Within DFT-LDA, Bi₂In₂Sb₂Se₉ (C2/m) (remark: doubtful: it includes the strain energy of another functional's geometry) is found to have a formation energy per atom of -0.39 eV atom⁻¹. Within r2SCAN meta-GGA, TiAuGa (P-6m2) is found to have a formation energy per atom of -0.47 eV atom⁻¹. Within r2SCAN meta-GGA, Re₂IrNi₃Ga₂ (P-4m2) is found to have a formation energy per atom of 0.03 eV atom⁻¹. HgPb₃S₂SeTe (I4mm) was studied in PET-MAD-S 1.6 (machine-learned potential), where its formation energy per atom equals -0.49 eV atom⁻¹. Zn₆NSbBi₂ (Fm-3m) was studied in r2SCAN meta-GGA, where its formation energy per atom equals 0.32 eV atom⁻¹. Within HSE06 hybrid DFT, Ni₃Cd (Pmm2) (remark: doubtful: it includes the strain energy of another functional's geometry) is found to have a formation energy per atom of 0.07 eV atom⁻¹. Within GGA-PBEsol, Co₃Ni₂AgSb₆ (R-3) is found to have a formation energy per atom of -0.15 eV atom⁻¹. Zr₆GeSb (Pm-3) was studied in optB88-vdW (remark: doubtful: it includes the strain energy of another functional's geometry), where its formation energy per atom equals -0.35 eV atom⁻¹.